Simulation summary

silver rhodium oxide AgRhO2 [P63/mmc], (10-10)-oriented surface, thickness t = 13.2 Å by MACE-MPA-0+D3(BJ) (machine-learned potential) → surface formation energy 1.2 J m-2
(100) ScB2N3 surface [C2/m], thickness t = 5.3 Å by PBE → surface formation energy 0.2 J m-2
(10-10) Li2HCl surface [R-3m], thickness t = 5.8 Å by PBEsol → surface formation energy 0.2 J m-2
Pt-Cu-Al compound PtCuAl4 [I422], (100)-oriented surface, thickness t = 6.1 Å by PET-OMAD-S (machine-learned potential) → surface formation energy 1.5 J m-2
platinum nickel germanide PtNiGe2 [Pmc21], (010)-oriented surface, thickness t = 6.0 Å by PBEsol → surface formation energy 1.9 J m-2
(11-20) SnPbSTe surface [R3m], thickness t = 4.4 Å by r2SCAN → surface formation energy 0.2 J m-2
Nb-W-Mo compound NbW2Mo [Imm2], (010)-oriented surface, thickness t = 6.8 Å by rev-vdW-DF2 (remark: doubtful: it includes the strain energy of another functional's geometry) → surface formation energy 3.3 J m-2
(11-20) hexagonal CdTe surface, thickness t = 14.0 Å by RPBE+D3 (remark: doubtful: it includes the strain energy of another functional's geometry) → surface formation energy 0.2 J m-2
Ta2CrSi6 [C222], (001) surface, 12.9 Å film by MACE-MPA-0 (machine-learned potential) → surface formation energy 1.9 J m-2
TiGeSi [C2/c], (001) surface, 8.6 Å film by PBE (remark: doubtful: it includes the strain energy of another functional's geometry) → surface formation energy 1.6 J m-2
Pt2Mo-type VNi2 [Immm], (010) surface, 8.8 Å film by PBE (remark: doubtful: it includes the strain energy of another functional's geometry) → surface formation energy 2.9 J m-2
lead cadmium telluride PbCdTe2 [R-3m], (11-20)-oriented surface, thickness t = 6.5 Å by PBEsol (remark: doubtful: it includes the strain energy of another functional's geometry) → surface formation energy 0.5 J m-2
(110) α-WB surface, thickness t = 4.4 Å by PBEsol → surface formation energy 2.8 J m-2
In-Au-Ni-Sn compound InAuNiSn [P3m1], (11-20)-oriented surface, thickness t = 4.2 Å by vdW-DF2 (remark: doubtful: it includes the strain energy of another functional's geometry) → surface formation energy 0.5 J m-2
alpha-cristobalite SiO2 [P43212], (100) surface, 10.1 Å film by MACE-MPA-0+D3(BJ) (machine-learned potential) → surface formation energy 2.1 J m-2; vs experiment: SiO2 (amorphous): mean surface energy 0.259 J/m² (296 K, surface enthalpy, dried precipitated silica gel, heat of solution calorimetry)
Mg-Au compound Mg3Au [P63/mmc], (0001)-oriented surface, thickness t = 17.1 Å by MACE-MPA-0 (machine-learned potential) → surface formation energy 0.8 J m-2
titanium phosphide TiP [P63/mmc], (11-20)-oriented surface, thickness t = 5.2 Å by LDA (remark: doubtful: it includes the strain energy of another functional's geometry) → surface formation energy 2.1 J m-2
NiAs-type NiBi [P63/mmc], (10-10) surface, 3.6 Å film by PBE → surface formation energy 0.6 J m-2
(11-20) InGaPSb surface [R3m], thickness t = 6.3 Å by PBEsol → surface formation energy 0.4 J m-2
Co4HfZrSi4 [C2/m], (010) surface, 3.7 Å film by PBEsol → surface formation energy 2.6 J m-2
magnesium iron fluoride MgFeF4 [Cmmm], (010)-oriented surface, thickness t = 10.3 Å by MACE-MPA-0 (machine-learned potential) → surface formation energy 0.6 J m-2
(101) defect stannite ZnIn2Se4 surface, thickness t = 15.3 Å by PBEsol → surface formation energy 0.5 J m-2
Ga2Al3As4Sb [R3m], (11-20) surface, 6.1 Å film by PBEsol → surface formation energy 0.7 J m-2
iridarsenite (IrAs2) [P21/c], (010)-oriented surface, thickness t = 9.1 Å by r2SCAN → surface formation energy 1.5 J m-2
(110) zinc blende ZnO surface, thickness t = 8.2 Å by PBE → surface formation energy 0.9 J m-2
Ni4GeSi [Pmn21], (100) surface, 5.6 Å film by PBEsol → surface formation energy 2.1 J m-2
(100) In3NAs2 surface [Imm2], thickness t = 8.1 Å by PBE (remark: doubtful: it includes the strain energy of another functional's geometry) → surface formation energy 0.4 J m-2
Cd2Zn3S3Te2 [R3m], (11-20) surface, 8.2 Å film by PBE+D3 (remark: doubtful: it includes the strain energy of another functional's geometry) → surface formation energy 0.3 J m-2
(010) IrNiGeSi surface [Pmc21], thickness t = 5.9 Å by PET-OMat-S (machine-learned potential) → surface formation energy 2.3 J m-2
(11-20) GaAlNP surface [P3m1], thickness t = 7.1 Å by rSCAN (remark: doubtful: it includes the strain energy of another functional's geometry) → surface formation energy 0.5 J m-2
(001) rutile RuO2 surface, thickness t = 6.2 Å by PBEsol → surface formation energy 2.0 J m-2
(11-20) InBPSb surface [P3m1], thickness t = 7.8 Å by PBEsol → surface formation energy 0.5 J m-2